Simulation summary

Q: What does HSE06 at r2SCAN's lattice give for a fluorine-on-carbon substitution adjacent to a nitrogen-on-carbon substitution in 4H-SiC (P6₃mc, #186) (4H polytype, charge -1, C1 symmetry, atom: the defect's N, with 3 Si as neighbours)?
A: The Einstein wavenumber ν̃_E in the stiffest direction with the remaining atoms held fixed is 829 cm⁻¹.

Q: What does RPBE at r2SCAN's lattice give for a boron-on-aluminum substitution adjacent to a magnesium-on-aluminum substitution in wurtzite AlN (charge -1, C1 symmetry, atom: the defect's B, with 4 N as neighbours)?
A: The Einstein wavenumber ν̃_E in the stiffest direction with the remaining atoms held fixed is 703 cm⁻¹.

Task: estimate the HSE06 at r2SCAN's lattice result for platinum on a lattice site adjacent to an interstitial lithium atom in c-Si (charge +1, C3v symmetry, atom: the defect's Li, with 9 Si and 1 Pt as neighbours) (remark: the ground state's spin is unsure).
Answer: highest single-atom vibrational wavenumber in a 64-site cell with one k-point and all other atoms frozen 426 cm⁻¹

Task: estimate the RPBE at r2SCAN's lattice result for an aluminum-on-silicon substitution adjacent to a sulfur-on-oxygen substitution in low quartz (SiO₂) (charge +1, C1 symmetry, atom: the defect's Al, with 4 O as neighbours) (remark: the structure may be metastable in r2SCAN).
Answer: Einstein wavenumber ν̃_E in the stiffest direction with the remaining atoms held fixed 629 cm⁻¹

Q: What does r²SCAN give for a boron-on-gallium substitution adjacent to a native nitrogen interstitial in wurtzite GaN (charge +2, Cs symmetry, atom: the defect's N, with 2 N and 1 B as neighbours)?
A: The Einstein wavenumber ν̃_E in the stiffest direction with the remaining atoms held fixed is 1088 cm⁻¹, the Einstein wavenumber along the intermediate principal axis (all other atoms fixed) is 756 cm⁻¹ and the single-atom vibrational frequency in the softest direction with all other atoms frozen is 438 cm⁻¹.

Q: What does GGA-PBEsol give for a magnesium-on-boron substitution adjacent to a nitrogen-on-boron antisite defect in hexagonal BN (at the measured lattice, charge 0, C1 symmetry, atom: the defect's N, with 3 N as neighbours)?
A: The Einstein wavenumber ν̃_E in the stiffest direction with the remaining atoms held fixed is 1105 cm⁻¹.

Task: estimate the r²SCAN result for a phosphorus-on-silicon substitution adjacent to a silicon-site vacancy in zircon (ZrSiO₄) (charge 0, Cs symmetry, atom: the defect's P, with 4 O as neighbours).
Answer: Einstein wavenumber ν̃_E in the stiffest direction with the remaining atoms held fixed 794 cm⁻¹, Einstein wavenumber along the intermediate principal axis (all other atoms fixed) 727 cm⁻¹ and single-atom vibrational frequency in the softest direction with all other atoms frozen 682 cm⁻¹

Q: What does r²SCAN give for a phosphorus-on-selenium substitution adjacent to a tungsten-site vacancy in 2H-WSe₂ (2H polytype, at the measured lattice, charge -1, Cs symmetry, atom: the defect's P, with 1 Se and 2 W as neighbours) (remark: the ground state's spin is unsure)?
A: The Einstein wavenumber ν̃_E in the stiffest direction with the remaining atoms held fixed is 372 cm⁻¹, the Einstein wavenumber along the intermediate principal axis (all other atoms fixed) is 308 cm⁻¹ and the single-atom vibrational frequency in the softest direction with all other atoms frozen is 180 cm⁻¹.